Computed values

r2SCAN ΔSCF on r2SCAN+rVV10 geometries run on HfO2(001) (monoclinic, clean surface), O atom (bonded to C, and to 2 Hf of the surface) of intact adsorbed CoCp(CO)2, adsorbed at a surface density of 0.95 × 10¹⁴ per cm² (remark: not checked against measurements; the surface is metastable, as it has a lower form; a bond of the surface opens) finished: initial-state part of the O 1s shift (relative to O bonded to C in gaseous CoCp(CO)2) = -0.01 eV
r2SCAN ΔSCF on r2SCAN+rVV10 geometries run on hydroxylated hexagonal La2O3(0001) (10.0 OH/nm²), surface O atom (bonded to H and 2 La, and to Ti of the adsorbate; 0.1 Å above the adsorbate-free surface's top heavy atom) beside the adsorbed product of the step O-H* + Ti(NMe2)4 → O-Ti(NMe2)3* + HNMe2, adsorbed at a surface density of 0.83 × 10¹⁴ per cm² (remark: its lab check passed, but had no case like this; one of several forms of this termination; the surface is metastable, as it has a lower form; the substrate's O line converged slowly; the product may have lower forms) finished: initial-state part of BE(O 1s) − BE(substrate O 1s) = 1.33 eV
r2SCAN ΔSCF on r2SCAN+rVV10 geometries run on bare GaN (10-10) substrate, O atom (in O4Ru; bonded to Ru) of reacted RuO4 (split into O3Ru (on Ga and N) and O (on Ga)), adsorbed at a surface density of 1.01 × 10¹⁴ per cm² (remark: not checked against measurements; other products may be lower) finished: O 1s CLS in the initial-state approximation, relative to O bonded to Ru in isolated RuO4 molecules = -1.02 eV